{"compound": "ruthenium interstitial embedded in the layer of an unsupported 2H-WSe₂ monolayer", "method": "rev-vdW-DF2", "preferred charge state when the Fermi level lies at the middle of the band gap [e]": 0.00}